Calculated properties

At the transition-state theory on HSE06-D3(BJ)//r2SCAN+rVV10 level, the reaction BH2* → BH* + H* (decomposition of an adsorbed fragment; the group's H moves to a surface Ge atom that is three or more bonds from its site, and its B atom bonds to a surface Ge atom that is bonded to its site) at the two atoms of one dimer (Ge-BH2 and Ge-H) on Ge-terminated Si(001)-(2×1), clean apart from the reaction site, with Ge as the top atomic layer (2.36 nm² surface cell) (remark: r2SCAN+rVV10 missed its lab check on barriers; the surface rearranged as it relaxed) shows a log k (base 10, s⁻¹), 400 °C of 0.5, a log k (base 10, s⁻¹), 600 °C of 3.4, a log k (base 10, s⁻¹), 800 °C of 5.2 and a log k (base 10, s⁻¹), 1000 °C of 6.4.

According to transition-state theory on rev-vdW-DF2//r2SCAN+rVV10, the reaction SiH3Cl(g) → SiH3* + Cl* (dissociative adsorption; SiH3 goes to the Si rest atom and Cl to the Si adatom) at an adatom and the nearest rest atom (bare Si and bare Si) on clean Si(111)-2×2 with adatoms (1.54 nm² supercell) (remark: r2SCAN+rVV10 missed its lab check on barriers) has a log_10 k(800 °C) for barrier crossing by the adsorbed reactant (k in s⁻¹) of 10.5 and a log_10 k(1000 °C) for barrier crossing by the adsorbed reactant (k in s⁻¹) of 10.6.

At the transition-state theory on ωB97M-V//r2SCAN+rVV10 level, the reaction O-Si(OEt)3* + H2O → O-Si(OH)(OEt)2* + EtOH (co-reactant's ligand exchange; following O-H* + Si(OEt)4 → O-Si(OEt)3* + EtOH; the grafted Si is bonded to one O of the surface) on OH-terminated amorphous SiO$_2$ (4.1 OH/nm²) (1.45 nm² surface cell) (remark: r2SCAN+rVV10 missed its lab check on barriers; a higher saddle may lie on the way; a lower path may exist; one patch of a glass that a learned potential made) shows a base-10 logarithm of the rate constant (s⁻¹) at 300 °C, with the adsorbed state as the initial state of 1.3 and a base-10 logarithm of the rate constant (s⁻¹) at 400 °C, with the adsorbed state as the initial state of 2.7.